Calculated properties

Crystal, Symmetry, System, Theory, Calculated VBM–CBM gap [eV]
tetragonal Cd₃HgTl₄Cl₄, I4̄2m, +2.4% equibiaxial strain in (001), HSE06 hybrid DFT, 0.00
orthorhombic AlB₂PAs₂, Imm2, uniaxial [010] strain of +1.2%, HSE06 hybrid DFT, 1.35
rhombohedral TiSnPtS₆, R3, "under biaxial strain of +2.4% in the (0001) plane, other dimensions fixed", HLE16, 0.57
hexagonal BaRh₃Ge₂, P6/mmm, -, HISS, 0.00